First-principles data

* reaction RuSi(s) + RuCl4(g) → 2 Ru(s) + SiCl4(g): rev-vdW-DF2 (remark: this method missed its lab check, putting depositions too far uphill) electronic contribution to the reaction energy -3.69 eV, ΔG<sub>rxn</sub> (200 °C, each gas at 1 bar) -3.50 eV, ΔG<sub>rxn</sub> (300 °C, each gas at 1 bar) -3.47 eV, ΔG<sub>rxn</sub> (400 °C, each gas at 1 bar) -3.43 eV
* reaction Ni(acac)2(g) + Si2H6(g) → NiSi2(s) + 2 CH3C(O)CHCCH2(g) + 2 H2(g) + 2 H2O(g), acac: acetylacetonate: optB88-vdW//rev-vdW-DF2 (remark: this method missed its lab check, putting depositions too far uphill) electronic contribution to the reaction energy 2.26 eV, ΔG<sub>rxn</sub> (200 °C, each gas at 1 bar) -0.82 eV, ΔG<sub>rxn</sub> (300 °C, each gas at 1 bar) -1.42 eV, ΔG<sub>rxn</sub> (400 °C, each gas at 1 bar) -2.02 eV
* the reaction 3 Mo(PF3)6(g) + SiCl4(g) + 2 H2(g) → Mo3Si(s) + 18 PF3(g) + 4 HCl(g): rev-vdW-DF2 (remark: this method missed its lab check, putting depositions too far uphill) electronic contribution to the reaction energy 10.88 eV, ΔG<sub>rxn</sub> (200 °C, each gas at 1 bar) -3.09 eV, ΔG<sub>rxn</sub> (300 °C, each gas at 1 bar) -5.73 eV, ΔG<sub>rxn</sub> (400 °C, each gas at 1 bar) -8.32 eV
* reaction 5 IrSi(s) + Ir(acac)3(g) → 2 Ir3Si(s) + 3 SiO2(s) + 39/4 C(s) + 21/4 CH4(g), acac: acetylacetonate: RPBE//rev-vdW-DF2 (remark: this method missed its lab check, putting depositions too far uphill) electronic contribution to the reaction energy -13.31 eV, ΔG<sub>rxn</sub> (200 °C, each gas at 1 bar) -15.44 eV, ΔG<sub>rxn</sub> (300 °C, each gas at 1 bar) -15.81 eV, ΔG<sub>rxn</sub> (400 °C, each gas at 1 bar) -16.16 eV
* reaction 2 IrSi(s) + SiH2Cl2(g) → 1/2 Ir4Si5(s) + 1/2 SiCl4(g) + H2(g): r2SCAN+rVV10//rev-vdW-DF2 (remark: not checked against measurements) electronic contribution to the reaction energy -0.38 eV, ΔG<sub>rxn</sub> (200 °C, each gas at 1 bar) -0.51 eV, ΔG<sub>rxn</sub> (300 °C, each gas at 1 bar) -0.53 eV, ΔG<sub>rxn</sub> (400 °C, each gas at 1 bar) -0.55 eV
* the reaction 2/3 Ru3(CO)12(g) + 6 SiH2I2(g) → Ru2Si3(s) + 3 SiI4(g) + 8 CO(g) + 6 H2(g): rev-vdW-DF2 (remark: this method missed its lab check, putting depositions too far uphill) electronic contribution to the reaction energy 2.81 eV, ΔG<sub>rxn</sub> (200 °C, each gas at 1 bar) -3.83 eV, ΔG<sub>rxn</sub> (300 °C, each gas at 1 bar) -5.07 eV, ΔG<sub>rxn</sub> (400 °C, each gas at 1 bar) -6.31 eV
* the reaction MoOCl4(g) + Si2H6(g) → Mo(s) + 2 SiCl2(g) + 3 H2(g) + 1/2 O2(g): rev-vdW-DF2 (remark: this method missed its lab check, putting depositions too far uphill) electronic contribution to the reaction energy 2.71 eV, ΔG<sub>rxn</sub> (200 °C, each gas at 1 bar) 0.32 eV, ΔG<sub>rxn</sub> (300 °C, each gas at 1 bar) -0.14 eV, ΔG<sub>rxn</sub> (400 °C, each gas at 1 bar) -0.59 eV
* reaction Rh(C2H4)2Cp(g) + 9 O2(g) → Rh(s) + 9 CO2(g) + 13/2 H2(g): optB88-vdW//rev-vdW-DF2 (remark: this method missed its lab check, putting depositions too far uphill) electronic contribution to the reaction energy -36.44 eV, ΔG<sub>rxn</sub> (200 °C, each gas at 1 bar) -40.11 eV, ΔG<sub>rxn</sub> (300 °C, each gas at 1 bar) -40.69 eV, ΔG<sub>rxn</sub> (400 °C, each gas at 1 bar) -41.30 eV
* reaction Ru(dmbd)(CO)3(g) + 6 AlH3(N(CH3)3)(g) → RuAl6(s) + dmbd(g) + 6 N(CH3)3(g) + 3 CO(g) + 9 H2(g), dmbd: 2,3-dimethylbutadiene: rev-vdW-DF2 (remark: this method missed its lab check, putting depositions too far uphill) electronic contribution to the reaction energy 0.76 eV, ΔG<sub>rxn</sub> (200 °C, each gas at 1 bar) -6.96 eV, ΔG<sub>rxn</sub> (300 °C, each gas at 1 bar) -8.44 eV, ΔG<sub>rxn</sub> (400 °C, each gas at 1 bar) -9.94 eV
* reaction Ru(acac)2(CO)2(g) + 3/2 CH3OH(g) → Ru(s) + Hacac(g) + 3 CH3CHO(g) + 5/2 CO(g), Hacac: acetylacetone (enol), acac: acetylacetonate: r2SCAN+rVV10//rev-vdW-DF2 (remark: this method missed its lab check, putting depositions too far uphill) electronic contribution to the reaction energy 4.20 eV, ΔG<sub>rxn</sub> (200 °C, each gas at 1 bar) 0.61 eV, ΔG<sub>rxn</sub> (300 °C, each gas at 1 bar) -0.04 eV, ΔG<sub>rxn</sub> (400 °C, each gas at 1 bar) -0.69 eV
* reaction NiCp2(g) + 2 SiH3Cl(g) → NiSi(s) + 2 CpH(g) + SiCl2(g) + 2 H2(g): optB88-vdW//rev-vdW-DF2 (remark: this method missed its lab check, putting depositions too far uphill) electronic contribution to the reaction energy -0.63 eV, ΔG<sub>rxn</sub> (200 °C, each gas at 1 bar) -1.83 eV, ΔG<sub>rxn</sub> (300 °C, each gas at 1 bar) -2.08 eV, ΔG<sub>rxn</sub> (400 °C, each gas at 1 bar) -2.32 eV
* the reaction IrH(PF3)4(g) + 1/8 (CH3)3CNH2(g) → Ir(s) + 4 PF3(g) + 1/2 CH4(g) + 1/8 NH3(g): r2SCAN+rVV10//rev-vdW-DF2 (remark: this method missed its lab check, putting depositions too far uphill) electronic contribution to the reaction energy 2.68 eV, ΔG<sub>rxn</sub> (200 °C, each gas at 1 bar) -0.19 eV, ΔG<sub>rxn</sub> (300 °C, each gas at 1 bar) -0.74 eV, ΔG<sub>rxn</sub> (400 °C, each gas at 1 bar) -1.27 eV
* reaction RhH(PF3)4(g) + 2 SiH2I2(g) → RhSi(s) + SiI4(g) + 4 PF3(g) + 5/2 H2(g): optB88-vdW//rev-vdW-DF2 (remark: this method missed its lab check, putting depositions too far uphill) electronic contribution to the reaction energy 0.21 eV, ΔG<sub>rxn</sub> (200 °C, each gas at 1 bar) -2.95 eV, ΔG<sub>rxn</sub> (300 °C, each gas at 1 bar) -3.54 eV, ΔG<sub>rxn</sub> (400 °C, each gas at 1 bar) -4.12 eV
* the reaction 10 NiAl(s) + [Al(N(CH3)2)3]2(g) → 2 Ni5Al3(s) + 6 AlN(s) + 3 C(s) + 9 CH4(g): RPBE//rev-vdW-DF2 (remark: this method missed its lab check, putting depositions too far uphill) electronic contribution to the reaction energy -13.90 eV, ΔG<sub>rxn</sub> (200 °C, each gas at 1 bar) -19.09 eV, ΔG<sub>rxn</sub> (300 °C, each gas at 1 bar) -20.00 eV, ΔG<sub>rxn</sub> (400 °C, each gas at 1 bar) -20.90 eV
* reaction Sc(MeCp)3(g) + 3 Al(CH3)3(g) → Al3Sc(s) + 9/2 cyclo[C(CH2)CHCHCHCH](g) + 21/2 H2(g): optB88-vdW//rev-vdW-DF2 (remark: this method missed its lab check, putting depositions too far uphill) electronic contribution to the reaction energy 11.56 eV, ΔG<sub>rxn</sub> (200 °C, each gas at 1 bar) 4.11 eV, ΔG<sub>rxn</sub> (300 °C, each gas at 1 bar) 2.95 eV, ΔG<sub>rxn</sub> (400 °C, each gas at 1 bar) 1.78 eV
* reaction IrH(PF3)4(g) + 1/2 Si2Cl6(g) + H2(g) → IrSi(s) + 4 PF3(g) + 3 HCl(g): RPBE//rev-vdW-DF2 (remark: this method missed its lab check, putting depositions too far uphill) electronic contribution to the reaction energy 2.40 eV, ΔG<sub>rxn</sub> (200 °C, each gas at 1 bar) -1.23 eV, ΔG<sub>rxn</sub> (300 °C, each gas at 1 bar) -1.92 eV, ΔG<sub>rxn</sub> (400 °C, each gas at 1 bar) -2.60 eV
* PtF<sub>6</sub>(g) + 5/6 Si<sub>3</sub>H<sub>8</sub>(g) → PtSi(s) + 3/2 SiF<sub>4</sub>(g) + 10/3 H<sub>2</sub>(g): optB88-vdW//rev-vdW-DF2 (remark: this method missed its lab check, putting depositions too far uphill) electronic contribution to the reaction energy -17.82 eV, ΔG<sub>rxn</sub> (200 °C, each gas at 1 bar) -19.26 eV, ΔG<sub>rxn</sub> (300 °C, each gas at 1 bar) -19.53 eV, ΔG<sub>rxn</sub> (400 °C, each gas at 1 bar) -19.81 eV
* reaction 2 Co(CO)3(NO)(g) + 1/2 Si2Cl6(g) + 13/2 H2(g) → Co2Si(s) + 6 CO(g) + 3 HCl(g) + 2 NH3(g) + 2 H2O(g): optB88-vdW//rev-vdW-DF2 (remark: this method missed its lab check, putting depositions too far uphill) electronic contribution to the reaction energy 0.47 eV, ΔG<sub>rxn</sub> (200 °C, each gas at 1 bar) -1.99 eV, ΔG<sub>rxn</sub> (300 °C, each gas at 1 bar) -2.62 eV, ΔG<sub>rxn</sub> (400 °C, each gas at 1 bar) -3.23 eV
* reaction 1/2 [NiCl2]2(g) + H2(g) → Ni(s) + 2 HCl(g): RPBE//rev-vdW-DF2 (remark: this method missed its lab check, putting depositions too far uphill) electronic contribution to the reaction energy -0.63 eV, ΔG<sub>rxn</sub> (200 °C, each gas at 1 bar) -0.80 eV, ΔG<sub>rxn</sub> (300 °C, each gas at 1 bar) -0.84 eV, ΔG<sub>rxn</sub> (400 °C, each gas at 1 bar) -0.88 eV
* reaction 1/2 NiSi(s) + SiH2I2(g) → 1/2 NiSi2(s) + 1/2 SiI4(g) + H2(g): RPBE//rev-vdW-DF2 (remark: not checked against measurements) electronic contribution to the reaction energy 0.05 eV, ΔG<sub>rxn</sub> (200 °C, each gas at 1 bar) -0.13 eV, ΔG<sub>rxn</sub> (300 °C, each gas at 1 bar) -0.16 eV, ΔG<sub>rxn</sub> (400 °C, each gas at 1 bar) -0.19 eV
* the reaction 2 Al(CH3)3(g) + 1/2 [CoCl2]2(g) + H2(g) → Co(s) + 2 Al(CH3)2Cl(g) + 2 CH4(g): RPBE//rev-vdW-DF2 (remark: this method missed its lab check, putting depositions too far uphill) electronic contribution to the reaction energy -4.11 eV, ΔG<sub>rxn</sub> (200 °C, each gas at 1 bar) -3.99 eV, ΔG<sub>rxn</sub> (300 °C, each gas at 1 bar) -4.00 eV, ΔG<sub>rxn</sub> (400 °C, each gas at 1 bar) -4.00 eV
* the reaction Cu(acac)2(g) + 8 Al(CH3)2Cl(g) → CuAl2(s) + 2 Al(acac)(CH3)2(g) + 4 Al(CH3)Cl2(g) + 8 CH3(g), acac: acetylacetonate: rev-vdW-DF2 (remark: this method missed its lab check, putting depositions too far uphill) electronic contribution to the reaction energy 9.38 eV, ΔG<sub>rxn</sub> (200 °C, each gas at 1 bar) 5.95 eV, ΔG<sub>rxn</sub> (300 °C, each gas at 1 bar) 5.38 eV, ΔG<sub>rxn</sub> (400 °C, each gas at 1 bar) 4.80 eV
* reaction 2 AlH3(N(CH3)3)(g) + Rh(CH2CHCH2)(CO)2(g) → RhAl(s) + AlH2(CH2CHCH2)(g) + 2 N(CH3)3(g) + 2 CO(g) + 2 H2(g): RPBE//rev-vdW-DF2 (remark: this method missed its lab check, putting depositions too far uphill) electronic contribution to the reaction energy -0.47 eV, ΔG<sub>rxn</sub> (200 °C, each gas at 1 bar) -3.19 eV, ΔG<sub>rxn</sub> (300 °C, each gas at 1 bar) -3.71 eV, ΔG<sub>rxn</sub> (400 °C, each gas at 1 bar) -4.22 eV
* the reaction 1/3 IrAl(s) + Al(CH3)2Cl(g) → 1/3 AlCl3(s) + 1/3 IrAl3(s) + 1/2 C(s) + 3/2 CH4(g): RPBE//rev-vdW-DF2 (remark: this method missed its lab check, putting depositions too far uphill) electronic contribution to the reaction energy -0.86 eV, ΔG<sub>rxn</sub> (200 °C, each gas at 1 bar) -0.71 eV, ΔG<sub>rxn</sub> (300 °C, each gas at 1 bar) -0.69 eV, ΔG<sub>rxn</sub> (400 °C, each gas at 1 bar) -0.66 eV